## three-coordinate P bonded to three Si atoms in place of a dangling-bond C near the boundary between SiO2 and the ±(0001) faces of 4H-SiC, 0.9 Å into the 4H-SiC from interface 2, the C face, (000-1), of 4H-SiC against SiO2
HSE06 results
remark: one site in one model; not checked against measurements
passivation reaction energy (negative if exothermic) exchanging atoms with black P and graphite (Fermi level at mid-gap of 4H-SiC): -1.11 eV